Computed values

We ran one-shot HSE06 on r2SCAN+rVV10 orbitals and geometries on an unsupported (110) nanosheet of 10 cation layers taken from cubic rock-salt MgO (Fm-3m) (2×2 slab, coverage of 3 H2O per 50 Å² on each face) (remark: not checked against measurements) and found that its energy relative to the bulk rock salt (Fm-3m) phase and free H2O at 0 K is 42.7 meV per cation.